DFT results

Compound, System, Method, Remark, Result
a free-standing (110) film of 8 cation layers cut from tetragonal (P42/nmc) ZrO2, "indexed on a 3.6 × 3.6 × 5.2 Å cell, bare", r2SCAN+rVV10, not checked against measurements; it may have no barrier to the lower form; only metastable, mean effective coordination number CN_eff for cation plane 1 from the top surface and its counterpart from the bottom surface 4.8; mean effective coordination number CN_eff for cation plane 2 from the top surface and its counterpart from the bottom surface 6.2; mean effective coordination number CN_eff for cation plane 3 from the top surface and its counterpart from the bottom surface 6.6; mean effective coordination number CN_eff for cation plane 4 from the top surface and its counterpart from the bottom surface 6.6
a free-standing (001) film of 6 cation layers cut from tetragonal (P42/nmc) HfO2, "indexed on a 3.6 × 3.6 × 5.2 Å cell, with 2 × (O added as a peroxide) on each face per 25 Å² cell", r2SCAN+rVV10, not checked against measurements; it may have no barrier to the lower form; only metastable, "effective coordination number (ECN) in cation layer 1, counting from the face with higher E_vac 6.6; effective coordination number (ECN) in cation layer 2, counting from the face with higher E_vac 6.1; effective coordination number (ECN) in cation layer 3, counting from the face with higher E_vac 6.5; effective coordination number (ECN) in cation layer 4, counting from the face with higher E_vac 6.6; effective coordination number (ECN) in cation layer 5, counting from the face with higher E_vac 6.7; effective coordination number (ECN) in cation layer 6, counting from the face with higher E_vac 6.9"
"free-standing Hf₀.₅Zr₀.₅O₂ slab (parent phase: tetragonal P42/nmc, orientation: (100), cation layers: 8)", "3 H₂O adsorbed on each side of the slab per 37 Å² cell, Hf and Zr on alternating planes, indexed to a 3.6 × 3.6 × 5.2 Å bulk cell", r2SCAN+rVV10, not checked against measurements; it may have no barrier to the lower form; only metastable, mean effective coordination number CN_eff for cation plane 1 from the top surface and its counterpart from the bottom surface 6.3; mean effective coordination number CN_eff for cation plane 2 from the top surface and its counterpart from the bottom surface 7.1; mean effective coordination number CN_eff for cation plane 3 from the top surface and its counterpart from the bottom surface 6.6; mean effective coordination number CN_eff for cation plane 4 from the top surface and its counterpart from the bottom surface 6.8